## In$_{4}$Au$_{3}$La (P4/mmm)
PBEsol + SOC results
plasma energy: 5.0 eV
root mean square Fermi speed: 0.72 ×10⁶ m/s
states of both spins at Fermi level: 0.43 per eV per atom
electron phonon coupling lambda: 0.49
transport electron phonon coupling: 0.47
phonon energy below which half of the transport coupling lies: 7.4 meV

## Co$_{2}$HfSi$_{2}$ (I4/mmm)
PBEsol + SOC results
plasma energy: 4.4 eV
root mean square Fermi speed: 0.47 ×10⁶ m/s
states of both spins at Fermi level: 0.44 per eV per atom
electron phonon coupling lambda: 0.22
transport electron phonon coupling: 0.23
phonon energy below which half of the transport coupling lies: 18 meV